DFT results

crystal	space group	method	remark	result	measured
intermetallic Hf6AlSn	P4/mmm	r²SCAN	-	mean Bader basin volume (Hf) 19.5 Å³; mean Bader basin volume (Al) 21.4 Å³; mean Bader basin volume (Sn) 28.2 Å³	-
RaSr2Sb2	P-3m1	r2SCAN+rVV10 shifted to the HSE06 gap	-	refractive index at long wavelengths 2.63; electronic permittivity 6.89; refractive index at 589 nm 3.32; birefringence at long wavelengths 0.040; birefringence at 589 nm 0.085; onset of direct absorption at 1 per μm 2.05 eV	-
ordered Li2BaGe0.5Si0.5	Pmm2	r²SCAN	-	interband ε2 (3 eV) 13; interband ε2 (5 eV) 4.2	-
RbHSeO4	P1	r2SCAN shifted to the HSE06 gap	-	onset of direct absorption at 1 per μm 6.51 eV; calculated onset above band gap 0.55 eV; onset of direct absorption at 10 per μm 7.08 eV; direct absorption at 589 nm 0.00 per μm; efficiency of an ideal solar cell 0.5 μm thick by direct absorption 0.0 %	-
V4Ti2Ge3C3	C2/c	r²SCAN	-	electrons per atom (filled shells, Ge 4p) 2.9; band centre from the Fermi level (filled shells, Ge 4p) -3.72 eV; electrons per atom (filled shells, C 2p) 3.3; band centre from the Fermi level (filled shells, C 2p) -4.35 eV	-
intermetallic MgV2Pd8	C2/m	r²SCAN	-	mean Bader basin volume (Mg) 5.4 Å³; mean Bader basin volume (V) 10.2 Å³; mean Bader basin volume (Pd) 17.2 Å³	-
sodium cerium thorium telluride (Na3Ce2ThTe6)	C2/m	r2SCAN+rVV10	-	volume 33.1 Å³ per atom	-
intermetallic MnFe4Ir15	P4/mmm	r²SCAN	-	states at the Fermi level per eV per atom of its element (Mn 3d) 0.46; states at the Fermi level per eV per atom of its element (Fe 3d) 0.45; states at the Fermi level per eV per atom of its element (Ir 5d) 0.79	-
BaAu2Ge2	I4/mmm	r²SCAN	-	absorption of a small sphere in water (400 to 700 nm) 22 μm²/μm³; absorption of a small sphere in water (700 to 1350 nm) 5.8 μm²/μm³	-
hafnium tantalum carbide (HfTaC)	P3m1	r²SCAN	-	states at the Fermi level 0.77 per eV per atom	-
nickel tin telluride (Ni2SnTe)	P-6m2	r²SCAN	-	states at the Fermi level 0.43 per eV per atom	-
lanthanum nickel rhodium arsenide (La2Ni3RhAs4)	P-4m2	r²SCAN	-	volume 17.5 Å³ per atom	-
zeta-Cu10Sb3	-	r²SCAN	-	nearest neighbours (Cu–Cu) 2.55 Å; nearest neighbours (Cu–Sb) 2.69 Å	-
MnCs2SiSe4	Fddd	r2SCAN+rVV10	-	quadrupole coupling size (Mn) 15.3 MHz; highest NQR line (Mn) 4.56 MHz; field gradient Vzz (Si) 0.188 ×10²¹ V/m²; field gradient's asymmetry (Si) 0.35; field gradient Vzz (Se) 25.4 ×10²¹ V/m²; field gradient's asymmetry (Se) 0.36	-
barium copper gold nitride (Ba2CuAuN)	P21/m	r2SCAN+rVV10	-	volume 25.1 Å³ per atom	-
cesium cadmium scandium oxide (CsCdScO3)	Cmcm	r²SCAN	-	electron density of states mass 0.48 m_e; effective density of conduction states at 300 K 8.3e+18 per cm³; distance to the next conduction band 1.92 eV; hole mass 1.6 m_e; hole density of states mass 5.0 m_e; effective density of valence states at 300 K 2.8e+20 per cm³	-
ZrSb2	I4/mcm	r²SCAN	-	interband ε2 (3 eV) 20; interband ε2 (5 eV) 12	-
Ir2CeB2C	I4/mmm	r²SCAN	-	energy of formation -0.69 eV per atom	-
La8O3N4	C2/m	r²SCAN	-	energy of formation -2.06 eV per atom	-
FrSc5S8	C2/m	r2SCAN shifted to the HSE06 gap	-	refractive index at 589 nm (at 21° from c) 2.55; refractive index at 589 nm (at 36° from a) 2.64; refractive index at 589 nm (along b) 2.71	-
intermetallic Ti5MnFe4	P4/mmm	r²SCAN	-	interband ε2 (0.5 eV) 24; interband ε2 (0.75 eV) 13; interband ε2 (1 eV) 19; interband ε2 (1.25 eV) 23; interband ε2 (1.5 eV) 24; interband ε2 (2 eV) 35	-
NiSO4	P21/m	r2SCAN+U+rVV10	-	energy of formation -1.38 eV per atom	NiSO4 (Cmcm): formation enthalpy = -213 kcal/mol, or -1.539 eV/atom (298 K, dissociation pressure)
MnCoNiGa	F-43m	r²SCAN	-	mean Bader basin volume (Mn) 10.5 Å³; mean Bader basin volume (Co) 12.2 Å³; mean Bader basin volume (Ni) 12.5 Å³; mean Bader basin volume (Ga) 12.0 Å³	-
copper telluride (Cu2Te3)	R-3m	r2SCAN+rVV10	metallic, and in good metals electrons carry most of the heat	bulk over shear modulus 4.14; longitudinal sound speed 3.37 km/s; transverse sound speed 1.44 km/s; mean sound speed 1.63 km/s; Debye temperature 173 K; minimum lattice thermal conductivity 0.44 W/(m K)	-
MnF2·2H2O	C2/m	r2SCAN+U+rVV10	-	distance to the next valence band of its spin 0.10 eV	-
niobium nickel arsenide (NbNi7As2)	I4/mmm	r²SCAN	-	electrons per atom (filled shells, As 4p) 3.9; band centre from the Fermi level (filled shells, As 4p) -5.29 eV	-
intermetallic Co6ZnGa5	Cmmm	r²SCAN	-	log moment slope with log volume 4.10; hydrostatic bulk modulus 164 GPa	-
thallium silver chromium bromide (Tl2AgCrBr6)	P21/c	r2SCAN+U+rVV10	-	electrons per atom (filled shells, Tl 6s) 2.0; band centre from the valence band top (filled shells, Tl 6s) -3.40 eV; electrons per atom (filled shells, Tl 6p) 0.8; electrons per atom (filled shells, Ag 4d) 9.9; band centre from the valence band top (filled shells, Ag 4d) -2.41 eV; electrons per atom (filled shells, Cr 3d) 4.5	-
cobalt nickel germanide (Co2NiGe2)	Pmma	HSE06	-	calculated band gap 0.00 eV	-
barium platinum gold arsenide (Ba2Pt4AuAs3)	P-4m2	r²SCAN	-	plasma frequency 3.89 eV; rms Fermi velocity 5.37 ×10⁵ m/s; resistivity times mean free path 17.8 ×10⁻¹⁶ Ω m²; lowest plasma frequency 2.60 eV; highest plasma frequency 4.40 eV; resistivity times mean free path along best axis 14.0 ×10⁻¹⁶ Ω m²	-
Ba2H3F	Pmc21	r2SCAN + SOC	-	r2SCAN gap with the coupling 4.02 eV	-
ZnK2Po2	Ibam	r2SCAN + SOC	-	valence spin splitting 0.00 meV; valence spin splitting coefficient α 0.00 eV Å; conduction spin splitting 0.00 meV; conduction spin splitting coefficient α 0.00 eV Å	-